compound	symmetry	system	theory	remark	work function [eV]
tetragonal PdGaAl	I4mm	(100) facet, 10.0 Å thick layer	DFT-LDA	-	4.65
tetragonal Mg₃Pd₂In	P4/mmm	(110) facet, 6.6 Å thick layer	rev-vdW-DF2	-	4.01
tetragonal CrNi₅	P4/mmm	(110) facet, 8.6 Å thick layer	HSE12	doubtful	4.02
orthorhombic Ca₂AuGa	Amm2	(010) facet, 8.2 Å thick layer	PBEsol+D3	-	3.08